First-principles data

α-quartz SiO2 (P3221), Re on Si's site, charge -1, spin 2, about C2 symmetry, nucleus: O with 1 Si at 1.58 Å and 1 Re at 1.97 Å, 1.97 Å from the atom with the most spin, mean of 2 alike | DD-PBE0 on HSE06 geometries (remark: the ground state is unsure) | ¹⁷O A_iso: -4.56 MHz | electron–nuclear dipolar coupling constant T for ¹⁷O (A∥ = A_iso + 2T): 2.42 MHz | e²qQ/h for ¹⁷O: -3.92 MHz | site spin magnetisation (Voronoi-cell integration): 0.165 electrons
α-aluminium oxide (R-3c, no. 167), Al vacancy (VAl), charge +3, spin 2, about C1 symmetry, nucleus: O with 4 Al at 1.89 to 2.05 Å, 4.46 Å from the atom with the most spin | PBEsol on HSE06 geometries (remark: a lower, rearranged state exists; the state is in doubt; the ground state is unsure) | ¹⁷O A_iso: -5.98 MHz | electron–nuclear dipolar coupling constant T for ¹⁷O (A∥ = A_iso + 2T): -10.2 MHz | e²qQ/h for ¹⁷O: -2.27 MHz | site spin magnetisation (Voronoi-cell integration): 0.253 electrons
monoclinic hafnium dioxide, Fe-for-Hf substitution (FeHf), charge 0, spin 2, about C1 symmetry, nucleus: O with 1 Fe at 2.03 Å and 3 Hf at 2.18 to 2.30 Å, 2.03 Å from the atom with the most spin | r²SCAN on HSE06 geometries (remark: the ground state is unsure; in a test radical the isotropic part was over 25% off the all-electron value) | ¹⁷O A_iso: -4.03 MHz | electron–nuclear dipolar coupling constant T for ¹⁷O (A∥ = A_iso + 2T): 1.35 MHz
InGaZnO4 (IGZO) (P2/m, no. 10), In vacancy (VIn), Ga and Zn ordered in rows, charge -2, spin 1/2, on the In site with 6 O at a mean 2.19 Å, about Cs symmetry, nucleus: O with 1 Zn at 2.02 Å and 2 In at 2.23 Å, with the most spin | HSE06 | ¹⁷O A_iso: -50.4 MHz | electron–nuclear dipolar coupling constant T for ¹⁷O (A∥ = A_iso + 2T): -133 MHz | e²qQ/h for ¹⁷O: -14.6 MHz | ηQ: 0.03 | site spin magnetisation (Voronoi-cell integration): 0.925 electrons | PAW-sphere s spin population of the atom: 0.013 electrons
β-Ga2O3 (C2/m), Mg on Ga's site next to interstitial H, charge +1, spin 1/2, on the Ga site with 6 O at a mean 2.00 Å, about C1 symmetry, nucleus: O with 3 Ga at 1.84 to 1.97 Å, 3.04 Å from the atom with the most spin | DD-PBE0 on HSE06 geometries | ¹⁷O A_iso: -3.92 MHz | electron–nuclear dipolar coupling constant T for ¹⁷O (A∥ = A_iso + 2T): -3.79 MHz | e²qQ/h for ¹⁷O: 4.71 MHz | site spin magnetisation (Voronoi-cell integration): 0.019 electrons
baddeleyite (zirconium oxide), Fe-for-Zr substitution (FeZr), charge +1, spin 5/2, about C1 symmetry, nucleus: O with 1 Fe at 1.96 Å and 3 Zr at 2.19 to 2.56 Å, 1.96 Å from the atom with the most spin | HSE06 | ¹⁷O A_iso: -4.17 MHz | electron–nuclear dipolar coupling constant T for ¹⁷O (A∥ = A_iso + 2T): 1.73 MHz | e²qQ/h for ¹⁷O: -4.32 MHz | ηQ: 0.14 | site spin magnetisation (Voronoi-cell integration): 0.027 electrons | PAW-sphere s spin population of the atom: 0.002 electrons
ZnO (zinc(II) oxide), vanadium-for-Zn substitution, charge +2, spin 1/2, about Cs symmetry, nucleus: O with 4 Zn at 1.95 to 1.99 Å, 3.79 Å from the atom with the most spin, mean of 2 alike | DD-PBE0 on HSE06 geometries | ¹⁷O A_iso: -0.83 MHz | electron–nuclear dipolar coupling constant T for ¹⁷O (A∥ = A_iso + 2T): -0.27 MHz | e²qQ/h for ¹⁷O: 0.36 MHz | site spin magnetisation (Voronoi-cell integration): 0.001 electrons
alpha-quartz germanium oxide, Ge vacancy (VGe), charge -3, spin 1/2, about C1 symmetry, nucleus: O with 1 Ge at 1.77 Å, with the most spin | DD-PBE0 on HSE06 geometries (remark: this charge is never the stable one) | ¹⁷O A_iso: -40.2 MHz | electron–nuclear dipolar coupling constant T for ¹⁷O (A∥ = A_iso + 2T): -139 MHz | e²qQ/h for ¹⁷O: -15.0 MHz | site spin magnetisation (Voronoi-cell integration): 0.973 electrons
ordered Hf0.5Zr0.5O2 (Pc, no. 7), La-for-Zr substitution (LaZr), polar orthorhombic phase, Hf and Zr in alternate (001) planes, charge 0, spin 1/2, about C1 symmetry, nucleus: O with 1 Hf at 2.08 Å, 1 O at 2.08 Å, 1 Zr at 2.12 Å and 1 La at 2.32 Å, with the most spin | HSE06 (remark: a lower, rearranged state exists) | ¹⁷O A_iso: -59.7 MHz | electron–nuclear dipolar coupling constant T for ¹⁷O (A∥ = A_iso + 2T): -87.0 MHz | e²qQ/h for ¹⁷O: -9.04 MHz | ηQ: 0.40 | site spin magnetisation (Voronoi-cell integration): 0.529 electrons | PAW-sphere s spin population of the atom: 0.011 electrons
anatase titania, N-for-O substitution (NO), charge 0, spin 1/2, about C2v symmetry, nucleus: O with 3 Ti at 1.92 to 2.00 Å, 4.07 Å from the atom with the most spin | r²SCAN on HSE06 geometries (remark: this charge is never the stable one; in a test radical the isotropic part was over 25% off the all-electron value) | ¹⁷O A_iso: 1.53 MHz | electron–nuclear dipolar coupling constant T for ¹⁷O (A∥ = A_iso + 2T): -0.09 MHz
4H-silicon carbide, O-O pair (O_C–O_i), 4H polytype, charge +1, spin 1/2, on the hexagonal site of C, about Cs symmetry, nucleus: O with 3 Si at 1.75 to 1.80 Å, part of the defect, 2.75 Å from the atom with the most spin | HSE06 (remark: this charge is never the stable one) | ¹⁷O A_iso: -112 MHz | electron–nuclear dipolar coupling constant T for ¹⁷O (A∥ = A_iso + 2T): -6.77 MHz | e²qQ/h for ¹⁷O: 6.98 MHz | ηQ: 0.12 | site spin magnetisation (Voronoi-cell integration): 0.087 electrons | PAW-sphere s spin population of the atom: 0.012 electrons